{"compound": "trigonal InGa3P3Sb", "space_group": "P3m1", "method": "PBEsol", "bulk modulus [GPa]": 67}
{"compound": "Y2AsSb", "space_group": "P63/mmc", "method": "PET-MAD-S 1.6 (machine-learned potential)", "elastic constant C44 [GPa]": 55.40, "Poisson's ratio (Hill average)": 0.219, "longitudinal speed of sound in a polycrystal [km/s]": 4.694, "transverse speed of sound in a polycrystal [km/s]": 2.814, "elastic Debye temperature [K]": 306.8}
{"compound": "monoclinic MnCo4Pd", "space_group": "P2/m", "system": "(110) face, 6.6 Å thick", "method": "SevenNet-l3i5 (machine-learned potential)", "surface energy [J/m2]": 1.80}
{"compound": "trigonal CdHg5Te6", "space_group": "P31m", "method": "PBEsol", "bulk modulus [GPa]": 41}
{"compound": "SrAl2Te4", "system": "slab model of the (100) surface, ca. 12 Å thick, in the ordered crystal's own setting", "method": "HSEsol", "ionization potential [eV]": 5.98}
{"compound": "tetragonal TiMnCu4Ga2", "space_group": "P4/mmm", "system": "Ag incorporated on the Ti sublattice (Ag_Ti), 1 in every 4 substituted", "method": "r2SCAN", "density of states within about 0.4 eV of the Fermi level [states/eV per atom]": 0.360, "spin polarisation near the Fermi level [%]": -0.83, "net spin moment of the cell [μB]": 16.53, "largest spin moment on one atom [μB]": 3.967}
{"compound": "tetragonal Sc5SbTe4", "space_group": "I4/m", "method": "PET-OMat-S (machine-learned potential)", "volume [Å³/atom]": 25.7}
{"compound": "monoclinic In2Ga3BAs6", "space_group": "Pm", "method": "PBEsol0", "onset of strong absorption (10 per μm) [eV]": 2.714, "reflectance at 589 nm [%]": 31.09, "refractive index at 589 nm": 3.516, "extinction coefficient at 589 nm": 0.128, "refractive index at 193 nm": 2.073, "extinction coefficient at 193 nm": 3.006}
{"compound": "rhombohedral ordered Ga0.5Al0.5Bi", "space_group": "R3m", "system": "(11-20) face, 4.5 Å thick", "method": "r2SCAN", "mean distance to the nearest neighbour [Å]": 2.711, "distance between the film's outermost nuclei [Å]": 2.896, "shortest distance between two atoms [Å]": 2.706}
{"compound": "monoclinic ScSeS", "space_group": "C2/m", "system": "(001) face, 5.0 Å thick", "method": "r2SCAN", "surface energy [J/m2]": 0.26}
{"compound": "hexagonal Ru3Ir2", "space_group": "P-6m2", "system": "Au incorporated on the Ir sublattice (Au_Ir) (site 1 of 2), Au doping level: 25%", "method": "r2SCAN", "lattice constant a [Å]": 2.726, "lattice constant c [Å]": 21.93, "mean distance from the doped site to its 12 nearest neighbours [Å]": 2.805, "change in volume per atom [%]": 2.466}
{"compound": "hexagonal WS2O", "space_group": "P6/mmm", "method": "PET-MAD-S 1.6 (machine-learned potential)", "bulk modulus [GPa]": 107}